First-principles data

[HSE06 ΔSCF on r2SCAN geometries] InGaZnO4 quenched into the amorphous state at 270 K ps⁻¹, O atom (neighbours Zn at 1.92 Å (which has 4 O), Ga at 1.99 Å (5 O), In at 2.05 Å (4 O), Zn at 2.14 Å (5 O); 1.76 Å from the defect) at an O vacancy (charge +2; the missing O was bonded to 2 In and 2 Zn; nearest metals Zn at 1.6 Å, Zn at 1.9 Å, In at 2.5 Å, In at 2.6 Å and Ga at 3.0 Å) (remark: not checked against measurements; a learned potential made the glass; includes a lasting rearrangement of the glass; without the cell's charged background, about 0.2 eV higher per unit of positive charge): core-level O 1s binding-energy shift (relative to its element's mean in the defect-free film) = 0.33 eV